According to PET-OMAD-S (machine-learned potential), InAl4P2As3 (space group R3m) (+1% uniaxial strain along [0001]) has an E_strain of 0.852 meV atom⁻¹ and an applied uniaxial stress (σ > 0 for tension) of 1.184 GPa.
At the SCAN level, Hf6C5 (space group C2/m) (+2.4% biaxial strain in the (001) plane) shows a DOS within ~0.4 eV of EF of 0.223 states/eV per atom.